{"compound": "O vacancy decorated with 2 H atoms in the interfacial region of SiO₂ on the polar faces of GaN", "system": "0.7 Å into the amorphous SiO2 from interface 1, the Ga face, (0001), of GaN against SiO2", "method": "TASK", "remark": "one site in one model; one charge is only metastable; the passivant doesn't stay bonded at the defect; the same calculation in HSE06 missed its lab check", "thermodynamic charge transition level ε(+4/+2) referenced to the GaN valence band maximum [eV]": -0.27, "thermodynamic charge transition level ε(+3/+2) referenced to the GaN valence band maximum [eV]": -1.86}